First-principles data

Compound	Space group	Functional	Result
ordered Mg2.5Zn0.5In	I4/mmm	r2SCAN	number of 3d electrons per zinc atom in filled states 10; Zn 3d-band center vs. E_F (occupied states) -7.39 eV; number of 5s electrons per indium atom in filled states 1.4; In 5s-band center vs. E_F (occupied states) -5.50 eV; number of 5p electrons per indium atom in filled states 2.9; In 5p-band center vs. E_F (occupied states) -3.12 eV
Y4CuAg3	P4/mmm	r2SCAN	number of 4d electrons per yttrium atom in filled states 2.2; Y 4d-band center vs. E_F (occupied states) -1.88 eV; number of 3d electrons per copper atom in filled states 9.7; Cu 3d-band center vs. E_F (occupied states) -3.04 eV; number of 4d electrons per silver atom in filled states 9.7; Ag 4d-band center vs. E_F (occupied states) -5.26 eV
Rh5Ga2Si	Pbam	r2SCAN	number of 4d electrons per rhodium atom in filled states 8.3; Rh 4d-band center vs. E_F (occupied states) -2.76 eV; number of 4s electrons per gallium atom in filled states 1.1; Ga 4s-band center vs. E_F (occupied states) -7.49 eV; number of 4p electrons per gallium atom in filled states 2.0; Ga 4p-band center vs. E_F (occupied states) -4.14 eV
La2Mg4PdAg	Amm2	r2SCAN	number of 5d electrons per lanthanum atom in filled states 2.7; La 5d-band center vs. E_F (occupied states) -1.64 eV; number of 4f electrons per lanthanum atom in filled states 0.1; La 4f-band center vs. E_F (occupied states) -1.34 eV; number of 4d electrons per palladium atom in filled states 9.5; Pd 4d-band center vs. E_F (occupied states) -3.32 eV
Ti3Ni2Ir2	C2/m	r2SCAN	number of 3d electrons per titanium atom in filled states 2.9; Ti 3d-band center vs. E_F (occupied states) -2.67 eV; number of 3d electrons per nickel atom in filled states 8.8; Ni 3d-band center vs. E_F (occupied states) -2.14 eV; number of 5d electrons per iridium atom in filled states 8.0; Ir 5d-band center vs. E_F (occupied states) -3.72 eV
CaB2TeO6	R-3	r2SCAN	number of 2p electrons per oxygen atom in filled states 5.0; DOS-weighted average of E − E_VBM over occupied O 2p states -3.93 eV
Cs2Rb2ZnP2	R-3m	r2SCAN+rVV10	number of 5p electrons per cesium atom in filled states 6.0; DOS-weighted average of E − E_VBM over occupied Cs 5p states -9.42 eV; number of 4p electrons per rubidium atom in filled states 6.0; DOS-weighted average of E − E_VBM over occupied Rb 4p states -12.09 eV; number of 3d electrons per zinc atom in filled states 9.9; DOS-weighted average of E − E_VBM over occupied Zn 3d states -6.71 eV
Cu2AsO5	Cmcm	r2SCAN	number of 2p electrons per oxygen atom in filled states 5.0; DOS-weighted average of E − E_VBM over occupied O 2p states -3.71 eV
Hf3Zr3ZnBi2	P-62m	r2SCAN	number of 6s electrons per bismuth atom in filled states 1.5; Bi 6s-band center vs. E_F (occupied states) -11.85 eV; number of 6p electrons per bismuth atom in filled states 3.6; Bi 6p-band center vs. E_F (occupied states) -3.58 eV
TlInAl2Cl8	R-3	r2SCAN+rVV10	number of 3p electrons per aluminum atom in filled states 1.5; number of 3p electrons per chlorine atom in filled states 5.4; DOS-weighted average of E − E_VBM over occupied Cl 3p states -2.30 eV
C4H16Cl2N8NiS4	I4	r2SCAN+rVV10	number of 1s electrons per hydrogen atom in filled states 0.5; DOS-weighted average of E − E_VBM over occupied H 1s states -8.76 eV; number of 3p electrons per sulfur atom in filled states 4.4; DOS-weighted average of E − E_VBM over occupied S 3p states -2.32 eV; number of 3p electrons per chlorine atom in filled states 5.6; DOS-weighted average of E − E_VBM over occupied Cl 3p states -2.66 eV
C6H9Cl3O	P21/c	r2SCAN+rVV10	number of 3p electrons per chlorine atom in filled states 5.1; DOS-weighted average of E − E_VBM over occupied Cl 3p states -3.15 eV